Within r²SCAN, TiNi$_5$Pt$_6$ (space group C2/m) is found to have an abs(m$_{spin}$) on Ti (SOC) of 0.16 μ_B, an abs(m$_{spin}$) on Pt (SOC) of 0.24 μ_B and a total spin moment (SOC included) of 5.22 μB per formula unit.
6H-perovskite Ba$_3$InIr$_2$O$_9$ was studied in r²SCAN, where its abs(m$_{spin}$) on Ir (SOC) equals 0.12 μ_B.
NaCm$_2$F$_9$ (space group Cc) was studied in r²SCAN, where its abs(m$_s$) on Cm (SOC) equals 5.44 μ_B and its total spin moment (SOC included) equals 11.62 μB per formula unit.
Within r2SCAN+rVV10, Rb2La2USe6 (space group C2/m) is found to have an abs(m$_{spin}$) on U (SOC) of 1.86 μ_B.